DFT results

We ran HSE06 on r2SCAN geometries on an O atom (neighbours Zn at 2.03 Å (which has 4 O), In at 2.08 Å (4 O), In at 2.25 Å (4 O), In at 2.31 Å (6 O); 2.71 Å from the defect) at an O vacancy (charge +1; the missing O was bonded to 2 In, 1 Ga and 1 Zn; nearest metals In at 1.9 Å, Zn at 2.2 Å, Ga at 2.3 Å, In at 2.8 Å and Zn at 3.7 Å) in amorphous In-Ga-Zn oxide (In:Ga:Zn = 2:1:3) (remark: not checked against measurements; a learned potential made the glass; this form is never the stable one in HSE06) and found that its isotropic hyperfine interaction constant of the ¹⁷O nucleus is -67.4 MHz, its principal value of A(¹⁷O) with the smallest magnitude is -54.9 MHz, its principal value of A(¹⁷O) with the second-largest magnitude is -55.7 MHz and its principal value of A(¹⁷O) with the largest magnitude is -91.5 MHz.

When an O atom (neighbours Ga at 1.85 Å (which has 4 O), Ga at 1.85 Å (3 O), Zn at 1.98 Å (5 O); 3.0 Å from the defect) at an O vacancy (charge +1; the missing O was bonded to 1 Ga and 2 Zn; nearest metals Ga at 1.8 Å, Zn at 2.0 Å, Zn at 2.3 Å, Zn at 3.1 Å and Zn at 3.1 Å) in amorphous multicomponent oxide with In, Ga and Zn cations in a mole ratio of 1:1:4 is calculated with HSE06 on r2SCAN geometries (remark: not checked against measurements; a learned potential made the glass; this form is never the stable one in HSE06), the isotropic hyperfine interaction constant of the ¹⁷O nucleus is -47.9 MHz, the principal value of A(¹⁷O) with the smallest magnitude is -38.5 MHz, the principal value of A(¹⁷O) with the second-largest magnitude is -38.9 MHz and the principal value of A(¹⁷O) with the largest magnitude is -66.5 MHz.

We ran LAK on r2SCAN geometries on an O atom (neighbours Ga at 1.88 Å (which has 4 O), Ga at 1.95 Å (6 O), In at 2.08 Å (5 O); H at 2.21 Å; 2.21 Å from the defect) at an O vacancy holding two H (charge +1; as two H on metals; the missing O was bonded to 1 In and 3 Ga; nearest metals Ga at 2.1 Å, Ga at 2.3 Å, In at 2.3 Å, Ga at 2.9 Å and In at 3.6 Å) in amorphous indium-gallium oxide (1:5 In:Ga) (remark: a learned potential made the glass; the structure isn't a minimum in HSE06; this form is never the stable one in HSE06) and found that its isotropic hyperfine interaction constant of the ¹⁷O nucleus is -35.4 MHz, its principal value of A(¹⁷O) with the smallest magnitude is -16.2 MHz, its principal value of A(¹⁷O) with the second-largest magnitude is -16.9 MHz and its principal value of A(¹⁷O) with the largest magnitude is -73.1 MHz.

When an O atom (neighbours Ga at 1.84 Å (which has 4 O), Ga at 1.97 Å (4 O), In at 2.15 Å (5 O), Zn at 2.43 Å (4 O); 2.61 Å from the defect) at interstitial H (charge 0; as H on metal; nearest metals Zn at 1.8 Å, Zn at 2.3 Å, Zn at 2.3 Å, Ga at 2.3 Å and Ga at 2.5 Å) in amorphous multicomponent oxide with In, Ga and Zn cations in a mole ratio of 4:1:1 is calculated with HSE06 on r2SCAN geometries (remark: a learned potential made the glass; the structure isn't a minimum in HSE06; this form is never the stable one in HSE06), the isotropic hyperfine interaction constant of the ¹⁷O nucleus is -19.9 MHz, the principal value of A(¹⁷O) with the smallest magnitude is -10.2 MHz, the principal value of A(¹⁷O) with the second-largest magnitude is -10.5 MHz and the principal value of A(¹⁷O) with the largest magnitude is -39.1 MHz.

When an O atom (neighbours Ga at 1.85 Å (which has 3 O), In at 2.19 Å (5 O), In at 2.20 Å (6 O); 3.21 Å from the defect) at an O vacancy (charge +1; the missing O was bonded to 1 Ga and 3 Zn; nearest metals Ga at 1.9 Å, Zn at 2.1 Å, Zn at 2.8 Å, Zn at 3.1 Å and Ga at 3.3 Å) in amorphous InGaZnO4 (cooled at 3 K/ps) is calculated with HSE06 on r2SCAN geometries (remark: not checked against measurements; a learned potential made the glass; it may ionize in a larger cell; this form is never the stable one in HSE06), the isotropic hyperfine interaction constant of the ¹⁷O nucleus is -38.8 MHz, the principal value of A(¹⁷O) with the smallest magnitude is -27.9 MHz, the principal value of A(¹⁷O) with the second-largest magnitude is -28.2 MHz and the principal value of A(¹⁷O) with the largest magnitude is -60.3 MHz.

When an O atom (neighbours Ga at 1.81 Å (which has 3 O), In at 2.09 Å (6 O), In at 2.09 Å (5 O); 2.91 Å from the defect) at an O vacancy (charge +1; the missing O was bonded to 1 In, 1 Ga and 1 Zn; nearest metals Ga at 1.9 Å, In at 2.1 Å, Zn at 2.1 Å, Zn at 3.4 Å and Ga at 3.5 Å) in amorphous multicomponent oxide with In, Ga and Zn cations in a mole ratio of 1:2:1 is calculated with LAK on r2SCAN geometries (remark: not checked against measurements; a learned potential made the glass; this form is never the stable one in HSE06), the isotropic hyperfine interaction constant of the ¹⁷O nucleus is -30.8 MHz, the principal value of A(¹⁷O) with the smallest magnitude is -22.8 MHz, the principal value of A(¹⁷O) with the second-largest magnitude is -23.1 MHz and the principal value of A(¹⁷O) with the largest magnitude is -46.5 MHz.

We ran r²SCAN on an O atom (neighbours Ga at 1.82 Å (which has 3 O), Zn at 1.99 Å (4 O), Zn at 2.12 Å (4 O), In at 2.28 Å (6 O); 3.05 Å from the defect) at an O vacancy (charge +1; the missing O was bonded to 1 In and 2 Ga; nearest metals Ga at 1.8 Å, In at 2.3 Å, Ga at 3.0 Å, Zn at 3.1 Å and Ga at 3.4 Å) in amorphous multicomponent oxide with In, Ga and Zn cations in a mole ratio of 1:1:2 (remark: not checked against measurements; a learned potential made the glass; it may ionize in a larger cell; this form is never the stable one in HSE06) and found that its isotropic hyperfine interaction constant of the ¹⁷O nucleus is -48.2 MHz, its principal value of A(¹⁷O) with the smallest magnitude is -41.6 MHz, its principal value of A(¹⁷O) with the second-largest magnitude is -41.6 MHz and its principal value of A(¹⁷O) with the largest magnitude is -61.5 MHz.

When an O atom (neighbours Ga at 1.84 Å (which has 3 O), Ga at 1.87 Å (4 O), Zn at 2.20 Å (5 O), Zn at 2.23 Å (5 O); 2.95 Å from the defect) at an O vacancy (charge +1; the missing O was bonded to 3 Ga; nearest metals Ga at 1.7 Å, Ga at 1.9 Å, Ga at 2.1 Å, Ga at 2.8 Å and Zn at 3.1 Å) in amorphous gallium-zinc oxide (5:1 Ga:Zn) is calculated with HSE06 on r2SCAN geometries (remark: not checked against measurements; a learned potential made the glass; this form is never the stable one in HSE06), the isotropic hyperfine interaction constant of the ¹⁷O nucleus is -35.8 MHz, the principal value of A(¹⁷O) with the smallest magnitude is -24.3 MHz, the principal value of A(¹⁷O) with the second-largest magnitude is -24.7 MHz and the principal value of A(¹⁷O) with the largest magnitude is -58.4 MHz.

When an O atom (neighbours Zn at 1.83 Å (which has 2 O), Zn at 1.92 Å (4 O), Zn at 2.00 Å (4 O), Zn at 2.48 Å (4 O); 4.19 Å from the defect) at an O vacancy holding one H (charge 0; as H on metal; the missing O was bonded to 2 Ga and 1 Zn; nearest metals Ga at 1.8 Å, Zn at 2.0 Å, Ga at 2.4 Å, Zn at 2.5 Å and Zn at 3.1 Å) in amorphous multicomponent oxide with In, Ga and Zn cations in a mole ratio of 1:3:6 is calculated with HSE06 on r2SCAN geometries (remark: not checked against measurements; a learned potential made the glass; it may ionize in a larger cell; this form is never the stable one in HSE06), the isotropic hyperfine interaction constant of the ¹⁷O nucleus is -53.5 MHz, the principal value of A(¹⁷O) with the smallest magnitude is -42.7 MHz, the principal value of A(¹⁷O) with the second-largest magnitude is -43.2 MHz and the principal value of A(¹⁷O) with the largest magnitude is -74.6 MHz.

When an O atom (neighbours Ga at 1.90 Å (which has 4 O), In at 2.15 Å (5 O), In at 2.15 Å (4 O), Zn at 2.21 Å (5 O); 2.62 Å from the defect) at an O vacancy (charge +1; the missing O was bonded to 1 In and 2 Ga; nearest metals In at 1.4 Å, Ga at 1.8 Å, Ga at 3.2 Å, Ga at 3.3 Å and Ga at 3.4 Å) in amorphous multicomponent oxide with In, Ga and Zn cations in a mole ratio of 1:4:1 is calculated with LAK on r2SCAN geometries (remark: not checked against measurements; a learned potential made the glass; this form is never the stable one in HSE06), the isotropic hyperfine interaction constant of the ¹⁷O nucleus is -41.6 MHz, the principal value of A(¹⁷O) with the smallest magnitude is -30.6 MHz, the principal value of A(¹⁷O) with the second-largest magnitude is -30.8 MHz and the principal value of A(¹⁷O) with the largest magnitude is -63.5 MHz.

We ran HSE06 on r2SCAN geometries on an O atom (neighbours Ga at 1.84 Å (which has 4 O), Ga at 1.95 Å (4 O), Ga at 2.06 Å (5 O); 3.09 Å from the defect) at an O vacancy holding one H (charge 0; as H on metal; the missing O was bonded to 3 Ga; nearest metals Ga at 1.6 Å, Ga at 2.0 Å, Ga at 2.1 Å, Ga at 3.3 Å and Ga at 3.4 Å) in amorphous Ga<sub>2</sub>O<sub>3</sub> (remark: not checked against measurements; a learned potential made the glass; this form is never the stable one in HSE06) and found that its isotropic hyperfine interaction constant of the ¹⁷O nucleus is -53.1 MHz, its principal value of A(¹⁷O) with the smallest magnitude is -45.0 MHz, its principal value of A(¹⁷O) with the second-largest magnitude is -45.4 MHz and its principal value of A(¹⁷O) with the largest magnitude is -69.0 MHz.

We ran LAK on r2SCAN geometries on an O atom (neighbours Zn at 2.00 Å (which has 4 O), In at 2.19 Å (5 O), In at 2.21 Å (4 O), In at 2.23 Å (6 O); 3.14 Å from the defect) at an O vacancy (charge +1; the missing O was bonded to 1 In and 2 Ga; nearest metals Ga at 1.8 Å, In at 1.9 Å, Ga at 2.9 Å, In at 3.0 Å and Zn at 3.3 Å) in amorphous multicomponent oxide with In, Ga and Zn cations in a mole ratio of 4:2:3 (remark: not checked against measurements; a learned potential made the glass; this form is never the stable one in HSE06) and found that its isotropic hyperfine interaction constant of the ¹⁷O nucleus is -37.8 MHz, its principal value of A(¹⁷O) with the smallest magnitude is -28.2 MHz, its principal value of A(¹⁷O) with the second-largest magnitude is -28.3 MHz and its principal value of A(¹⁷O) with the largest magnitude is -56.8 MHz.

We ran LAK on r2SCAN geometries on an O atom (neighbours Ga at 1.80 Å (which has 4 O), Ga at 1.86 Å (3 O), Zn at 2.03 Å (5 O); 3.07 Å from the defect) at an O vacancy (charge +1; the missing O was bonded to 2 Ga and 1 Zn; nearest metals Ga at 1.7 Å, Ga at 2.9 Å, Zn at 3.0 Å, Ga at 3.0 Å and Ga at 3.7 Å) in amorphous gallium-zinc oxide (1:1 Ga:Zn) (remark: not checked against measurements; a learned potential made the glass; this form is never the stable one in HSE06) and found that its isotropic hyperfine interaction constant of the ¹⁷O nucleus is -53.6 MHz, its principal value of A(¹⁷O) with the smallest magnitude is -44.2 MHz, its principal value of A(¹⁷O) with the second-largest magnitude is -44.4 MHz and its principal value of A(¹⁷O) with the largest magnitude is -72.3 MHz.

We ran LAK on r2SCAN geometries on an O atom (neighbours Ga at 1.84 Å (which has 3 O), In at 2.10 Å (6 O), In at 2.11 Å (5 O); 3.34 Å from the defect) at an O vacancy (charge +1; the missing O was bonded to 2 In and 2 Ga; nearest metals Ga at 1.8 Å, In at 2.5 Å, Ga at 2.6 Å, In at 2.8 Å and Ga at 3.4 Å) in amorphous indium-gallium oxide (2:1 In:Ga) (remark: not checked against measurements; a learned potential made the glass; it may ionize in a larger cell; this form is never the stable one in HSE06) and found that its isotropic hyperfine interaction constant of the ¹⁷O nucleus is -47.4 MHz, its principal value of A(¹⁷O) with the smallest magnitude is -41.3 MHz, its principal value of A(¹⁷O) with the second-largest magnitude is -41.5 MHz and its principal value of A(¹⁷O) with the largest magnitude is -59.5 MHz.

We ran HSE06 on r2SCAN geometries on an O atom (neighbours In at 2.05 Å (which has 3 O), In at 2.10 Å (6 O), In at 2.19 Å (6 O); 3.58 Å from the defect) at an O vacancy holding one H (charge 0; as H on metal; the missing O was bonded to 2 In and 2 Zn; nearest metals In at 2.0 Å, Zn at 2.0 Å, In at 2.2 Å, Zn at 2.7 Å and Ga at 3.6 Å) in amorphous multicomponent oxide with In, Ga and Zn cations in a mole ratio of 5:1:6 (remark: not checked against measurements; a learned potential made the glass; this form is never the stable one in HSE06) and found that its isotropic hyperfine interaction constant of the ¹⁷O nucleus is -36.6 MHz, its principal value of A(¹⁷O) with the smallest magnitude is -23.3 MHz, its principal value of A(¹⁷O) with the second-largest magnitude is -23.9 MHz and its principal value of A(¹⁷O) with the largest magnitude is -62.6 MHz.

We ran r²SCAN on an O atom (neighbours Ga at 1.82 Å (which has 3 O), Ga at 1.85 Å (4 O), Zn at 1.95 Å (4 O); 3.03 Å from the defect) at an O vacancy (charge +1; the missing O was bonded to 2 In and 2 Ga; nearest metals Ga at 1.9 Å, In at 2.3 Å, Ga at 2.5 Å, In at 2.8 Å and In at 3.6 Å) in amorphous multicomponent oxide with In, Ga and Zn cations in a mole ratio of 2:3:1 (remark: not checked against measurements; a learned potential made the glass; it may ionize in a larger cell; this form is never the stable one in HSE06) and found that its isotropic hyperfine interaction constant of the ¹⁷O nucleus is -34.6 MHz, its principal value of A(¹⁷O) with the smallest magnitude is -26.9 MHz, its principal value of A(¹⁷O) with the second-largest magnitude is -27.2 MHz and its principal value of A(¹⁷O) with the largest magnitude is -49.5 MHz.

We ran r²SCAN on an O atom (neighbours Ga at 1.87 Å (which has 3 O), Ga at 1.88 Å (4 O), In at 2.16 Å (5 O); 2.95 Å from the defect) at an O vacancy holding one H (charge 0; as H on metal; the missing O was bonded to 3 Ga; nearest metals Ga at 1.9 Å, Ga at 1.9 Å, Ga at 2.5 Å, Ga at 3.3 Å and Ga at 3.3 Å) in amorphous multicomponent oxide with In, Ga and Zn cations in a mole ratio of 1:3:2 (remark: not checked against measurements; a learned potential made the glass; this form is never the stable one in HSE06) and found that its isotropic hyperfine interaction constant of the ¹⁷O nucleus is -82.0 MHz, its principal value of A(¹⁷O) with the smallest magnitude is -64.0 MHz, its principal value of A(¹⁷O) with the second-largest magnitude is -65.0 MHz and its principal value of A(¹⁷O) with the largest magnitude is -115 MHz.

We ran LAK on r2SCAN geometries on an O atom (neighbours Zn at 1.97 Å (which has 4 O), Zn at 2.14 Å (4 O), In at 2.25 Å (6 O), In at 2.34 Å (5 O), In at 2.62 Å (6 O); 2.53 Å from the defect) at interstitial H (charge 0; as H on metal; nearest metals Zn at 1.8 Å, Zn at 2.0 Å, In at 2.2 Å, Zn at 3.1 Å and Zn at 3.1 Å) in amorphous indium-zinc oxide (1:2 In:Zn) (remark: a learned potential made the glass; the structure isn't a minimum in HSE06; this form is never the stable one in HSE06) and found that its isotropic hyperfine interaction constant of the ¹⁷O nucleus is -20.5 MHz, its principal value of A(¹⁷O) with the smallest magnitude is -6.4 MHz, its principal value of A(¹⁷O) with the second-largest magnitude is -6.8 MHz and its principal value of A(¹⁷O) with the largest magnitude is -48.3 MHz.

We ran HSE06 on r2SCAN geometries on an O atom (neighbours In at 2.06 Å (which has 4 O), In at 2.15 Å (4 O), In at 2.24 Å (6 O); 3.65 Å from the defect) at an O vacancy holding one H (charge 0; as H on metal; the missing O was bonded to 1 In, 2 Ga and 1 Zn; nearest metals In at 1.8 Å, Ga at 2.0 Å, Zn at 2.2 Å, Ga at 2.5 Å and Ga at 3.5 Å) in amorphous multicomponent oxide with In, Ga and Zn cations in a mole ratio of 3:2:1 (remark: not checked against measurements; a learned potential made the glass; it may ionize in a larger cell; this form is never the stable one in HSE06) and found that its isotropic hyperfine interaction constant of the ¹⁷O nucleus is -47.1 MHz, its principal value of A(¹⁷O) with the smallest magnitude is -36.1 MHz, its principal value of A(¹⁷O) with the second-largest magnitude is -36.4 MHz and its principal value of A(¹⁷O) with the largest magnitude is -68.8 MHz.

When an O atom (neighbours Zn at 1.96 Å (which has 4 O), Zn at 1.98 Å (4 O), Zn at 1.99 Å (3 O), Zn at 2.09 Å (4 O); 3.19 Å from the defect) at an O vacancy holding one H (charge 0; as H on metal; the missing O was bonded to 5 Zn; nearest metals Zn at 2.0 Å, Zn at 2.2 Å, Zn at 2.2 Å, Zn at 2.4 Å and Zn at 2.4 Å) in amorphous gallium-zinc oxide (1:5 Ga:Zn) is calculated with LAK on r2SCAN geometries (remark: not checked against measurements; a learned potential made the glass; it may ionize in a larger cell; this form is never the stable one in HSE06), the isotropic hyperfine interaction constant of the ¹⁷O nucleus is -42.3 MHz, the principal value of A(¹⁷O) with the smallest magnitude is -36.8 MHz, the principal value of A(¹⁷O) with the second-largest magnitude is -36.9 MHz and the principal value of A(¹⁷O) with the largest magnitude is -53.3 MHz.

We ran HSE06 on r2SCAN geometries on an O atom (neighbours Ga at 1.91 Å (which has 4 O), Zn at 1.99 Å (4 O), Zn at 2.09 Å (4 O), In at 2.24 Å (5 O); 2.89 Å from the defect) at an O vacancy (charge +1; the missing O was bonded to 2 In and 2 Zn; nearest metals Zn at 2.2 Å, In at 2.2 Å, In at 2.3 Å, Zn at 2.5 Å and Zn at 3.5 Å) in amorphous multicomponent oxide with In, Ga and Zn cations in a mole ratio of 2:1:1 (remark: not checked against measurements; a learned potential made the glass; it may ionize in a larger cell; this form is never the stable one in HSE06) and found that its isotropic hyperfine interaction constant of the ¹⁷O nucleus is -63.5 MHz, its principal value of A(¹⁷O) with the smallest magnitude is -56.7 MHz, its principal value of A(¹⁷O) with the second-largest magnitude is -57.1 MHz and its principal value of A(¹⁷O) with the largest magnitude is -76.8 MHz.

When an O atom (neighbours Ga at 1.87 Å (which has 3 O), In at 2.07 Å (4 O), In at 2.17 Å (5 O); 2.15 Å from the defect) at an O vacancy (charge +1; the missing O was bonded to 2 In and 1 Ga; nearest metals Ga at 1.9 Å, In at 2.2 Å, In at 2.6 Å, In at 3.5 Å and In at 3.7 Å) in amorphous multicomponent oxide with In, Ga and Zn cations in a mole ratio of 3:1:1 is calculated with LAK on r2SCAN geometries (remark: not checked against measurements; a learned potential made the glass; it may ionize in a larger cell; this form is never the stable one in HSE06), the isotropic hyperfine interaction constant of the ¹⁷O nucleus is -112 MHz, the principal value of A(¹⁷O) with the smallest magnitude is -105 MHz, the principal value of A(¹⁷O) with the second-largest magnitude is -105 MHz and the principal value of A(¹⁷O) with the largest magnitude is -125 MHz.

We ran LAK on r2SCAN geometries on an O atom (neighbours Ga at 1.87 Å (which has 3 O), In at 2.17 Å (6 O), In at 2.21 Å (6 O); 2.49 Å from the defect) at an O vacancy (charge +1; the missing O was bonded to 1 In and 2 Ga; nearest metals Ga at 1.8 Å, Ga at 2.0 Å, In at 2.3 Å, In at 3.3 Å and Ga at 3.5 Å) in amorphous In-Ga oxide (In:Ga = 1:2) (remark: not checked against measurements; a learned potential made the glass; it may ionize in a larger cell; this form is never the stable one in HSE06) and found that its isotropic hyperfine interaction constant of the ¹⁷O nucleus is -89.0 MHz, its principal value of A(¹⁷O) with the smallest magnitude is -76.0 MHz, its principal value of A(¹⁷O) with the second-largest magnitude is -76.0 MHz and its principal value of A(¹⁷O) with the largest magnitude is -116 MHz.

We ran r²SCAN on an O atom (neighbours Zn at 1.90 Å (which has 4 O), Zn at 1.92 Å (4 O), Zn at 1.95 Å (3 O), Zn at 2.07 Å (4 O); 3.65 Å from the defect) at an O vacancy holding one H (charge 0; as H on metal; the missing O was bonded to 1 Ga and 3 Zn; nearest metals Ga at 1.8 Å, Zn at 2.1 Å, Zn at 2.2 Å, Zn at 3.0 Å and Ga at 3.3 Å) in amorphous gallium-zinc oxide (1:2 Ga:Zn) (remark: not checked against measurements; a learned potential made the glass; this form is never the stable one in HSE06) and found that its isotropic hyperfine interaction constant of the ¹⁷O nucleus is -39.5 MHz, its principal value of A(¹⁷O) with the smallest magnitude is -30.9 MHz, its principal value of A(¹⁷O) with the second-largest magnitude is -31.2 MHz and its principal value of A(¹⁷O) with the largest magnitude is -56.3 MHz.